Calculated properties

LaYTe3 (Pnma)
functional: r2SCAN+rVV10
V$_{zz}$ at the La nucleus: -6.35 ×10²¹ V/m²
η$_Q$(La): 0.17
magnitude of the La quadrupole coupling constant: 31.7 MHz
highest-frequency La NQR line: 6.76 MHz
V$_{zz}$ at the Y nucleus: -2.65 ×10²¹ V/m²
η$_Q$(Y): 0.13

CsTlV2O6 (C2/c)
functional: HSE06 hybrid DFT
calculated energy gap: 3.9 eV

C$_8$H$_7$CuF$_3$N$_4$O$_4$S (Cc, No. 9)
functional: r2SCAN+rVV10
number of 2p electrons per nitrogen atom in filled states: 3.3
mean energy of the filled nitrogen 2p states measured from the valence band edge: -5.29 eV
number of 1s electrons per hydrogen atom in filled states: 0.6
mean energy of the filled hydrogen 1s states measured from the valence band edge: -6.87 eV
number of 3p electrons per sulfur atom in filled states: 1.4
mean energy of the filled sulfur 3p states measured from the valence band edge: -6.86 eV

U2Ir3Si5 (Ibam)
functional: r2SCAN meta-GGA
plasma frequency ω$_p$: 1.52 eV
rms electron group velocity at E$_F$: 1.66 ×10⁵ m/s
resistivity–mean free path product (ρλ): 38.9 ×10⁻¹⁶ Ω m²
ħω_p,min: 1.16 eV
ω$_p$,max: 1.88 eV
best-axis ρλ: 27.8 ×10⁻¹⁶ Ω m²

C36 ThMg2 (P63/mmc)
functional: r2SCAN meta-GGA
imaginary part of the interband dielectric function at 3 eV: 6.0
imaginary part of the interband dielectric function at 5 eV: 4.1

Tutton salt Rb$_2$Ni(SeO$_4$)$_2$·6H$_2$O
functional: r2SCAN+U shifted to the HSE06 gap
direct-transition absorption onset at α = 1 × 10⁴ cm⁻¹: 6.71 eV
calculated onset energy in excess of the band gap E$_g$: 1.15 eV
direct-transition absorption onset at α = 10 × 10⁴ cm⁻¹: 7.22 eV
absorption coefficient at 589 nm from direct transitions: 0.00 per μm
maximum theoretical PV efficiency for a 0.5-micrometer-thick absorber (direct absorption only): 0.0 %

Mg$_2$ICl$_3$ (P$\bar{3}$m1, No. 164)
functional: r2SCAN+rVV10
n-type DOS effective mass: 0.36 m_0
300 K effective density of conduction-band states N$_C$: 5.5e+18 cm⁻³
gap to the next-higher conduction band: 0.59 eV
effective mass (holes): 2.3 m_0
hole density-of-states effective mass: 6.6 m_0
VB effective density of states at 300 K: 4.2e+20 cm⁻³

BiScTeO$_6$ (P$\bar{3}$1c, No. 163)
functional: r2SCAN meta-GGA
m$_e$*: 0.57 m_0

Ba$_3$Pd$_2$P$_2$ (Immm, No. 71)
functional: r2SCAN+rVV10
spectral reflectance R(λ) at 450 nm: 36 %
spectral reflectance R(λ) at 550 nm: 41 %
spectral reflectance R(λ) at 633 nm: 39 %
spectral reflectance R(λ) at 650 nm: 38 %

CsRbSeF$_6$ (P3m1, No. 156)
functional: r2SCAN shifted to the HSE06 gap
refractive index in the long-wavelength limit: 1.62
electronic contribution to the dielectric constant: 2.64
n(589 nm): 1.65
long-wavelength refractive-index anisotropy: 0.043
birefringence Δn at 589 nm: 0.045
Abbe no.: 39

Cs4Np3O10 (I4/mmm)
functional: r2SCAN meta-GGA
V/N: 18 Å3/atom

HfCoGa$_5$ (P4/mmm, No. 123)
functional: r2SCAN meta-GGA
minimum Co–Ga interatomic distance: 2.42 angstrom
closest Ga–Ga contact distance: 2.57 angstrom
minimum Hf–Ga interatomic distance: 2.85 angstrom

defect chalcopyrite HgAl$_2$Se$_4$
functional: r2SCAN meta-GGA
elastic tensor component C$_{16}$: 0.9 GPa

Zr2Co2Ir2ZnIn (P-4m2)
functional: r2SCAN meta-GGA
imaginary part of the interband dielectric function at 3 eV: 15
imaginary part of the interband dielectric function at 5 eV: 11

K$_2$TiF$_8$ (C2/m, No. 12)
functional: r2SCAN meta-GGA
mean atoms-in-molecules (AIM) basin volume for K: 20.5 Å^3
mean atoms-in-molecules (AIM) basin volume for Ti: 6.4 Å^3
mean atoms-in-molecules (AIM) basin volume for F: 15.7 Å^3

C8H12FN7O3 (P-1)
functional: r2SCAN+rVV10
heat of formation: -0.4 eV per atom

MnPd$_6$Pt$_2$ (C2/m, No. 12)
functional: r2SCAN meta-GGA
plasma frequency ω$_p$: 3.79 eV
rms electron group velocity at E$_F$: 2.45 ×10⁵ m/s
resistivity–mean free path product (ρλ): 10.3 ×10⁻¹⁶ Ω m²
ħω_p,min: 3.46 eV
ω$_p$,max: 4.25 eV
best-axis ρλ: 8.31 ×10⁻¹⁶ Ω m²

La$_3$Au$_3$Zn$_8$ (Immm, No. 71)
functional: r2SCAN meta-GGA
product of resistivity and electron mean free path along the least favourable axis: 31.3 ×10⁻¹⁶ Ω m²

K2SrCdBi2 (Pmc21)
functional: r2SCAN+rVV10
V/N: 35 Å3/atom

BaLa$_2$(TeO$_6$)(O$_2$) (P$\bar{1}$, No. 2)
functional: r2SCAN meta-GGA
heat of formation: -2.5 eV per atom

Nd$_2$GeB$_2$O$_8$ (Pbcn, No. 60)
functional: r2SCAN meta-GGA
magnitude of the B quadrupole coupling constant: 0.623 MHz
highest-frequency B NQR line: 0.318 MHz

Mg2In2Sn (C2/c)
functional: r2SCAN meta-GGA
DOS(E$_F$) (with SOC): 0.37 per eV per atom

Rb3Cu2AuCl8 (P-3m1)
functional: r2SCAN+rVV10
minimum Cu–Cl interatomic distance: 2.15 angstrom
minimum Au–Cl interatomic distance: 2.57 angstrom
minimum Rb–Cl interatomic distance: 3.10 angstrom

La$_4$AgGa (P4/mcc, No. 124)
functional: r2SCAN meta-GGA
V$_{zz}$ at the Ga nucleus: 7.47 ×10²¹ V/m²
η$_Q$(Ga): 0.00
magnitude of the Ga quadrupole coupling constant: 30.9 MHz
highest-frequency Ga NQR line: 15.4 MHz

Ca$_2$AgSn (P4/mmm, No. 123)
functional: r2SCAN meta-GGA
remark: metallic, and in good metals electrons carry most of the heat
B/G: 1.70
longitudinal elastic wave velocity (v$_l$): 4.01 km/s
S-wave velocity V$_S$: 2.30 km/s
average sound velocity: 2.55 km/s
Debye temperature θ$_D$: 255 K
amorphous limit of the lattice thermal conductivity: 0.54 W/mK

CaN2Cl2 (C2/m)
functional: r2SCAN + SOC
valence-band spin splitting: 0.00 meV
valence-band linear Rashba/Dresselhaus spin-splitting coefficient: 0.00 eV Å
conduction-electron spin splitting: 0.00 meV
spin-splitting coefficient α for conduction electrons: 0.00 eV Å

Hf$_8$Ni$_3$Ag (P4/mmm, No. 123)
functional: r2SCAN meta-GGA
5d-projected local density of states at the Fermi level per eV per hafnium atom: 0.61
3d-projected local density of states at the Fermi level per eV per nickel atom: 0.50
4d-projected local density of states at the Fermi level per eV per silver atom: 0.051

Ba$_2$Zn$_3$InAl$_4$ (P$\bar{4}$m2, No. 115)
functional: r2SCAN meta-GGA
mean atoms-in-molecules (AIM) basin volume for Ba: 26.7 Å^3
mean atoms-in-molecules (AIM) basin volume for Zn: 24.2 Å^3
mean atoms-in-molecules (AIM) basin volume for In: 29.2 Å^3
mean atoms-in-molecules (AIM) basin volume for Al: 19.5 Å^3

C$_6$H$_{12}$F$_6$O$_8$S$_4$Sr (C2/c, No. 15)
functional: r2SCAN+rVV10
energy separation ΔE to the next valence band: 0.00 eV

Cr2SeSBr2 (Pmm2)
functional: r2SCAN+rVV10
mean Bader effective charge Q$_B$ of Cr: 1.38 e
mean Bader effective charge Q$_B$ of Se: -0.77 e
mean Bader effective charge Q$_B$ of S: -0.93 e
mean Bader effective charge Q$_B$ of Br: -0.53 e

Nb$_2$Ni$_3$Ga (P6$_3$/mmc, No. 194)
functional: r2SCAN meta-GGA
4d-projected local density of states at the Fermi level per eV per niobium atom: 1.21
3d-projected local density of states at the Fermi level per eV per nickel atom: 0.75
4s-projected local density of states at the Fermi level per eV per gallium atom: 0.032
4p-projected local density of states at the Fermi level per eV per gallium atom: 0.34

Y$_3$Pt$_4$Si$_2$ (C2/m, No. 12)
functional: r2SCAN meta-GGA
DOS(E$_F$) (with SOC): 0.43 per eV per atom
atomization energy per atom with SOC: 5.94 eV per atom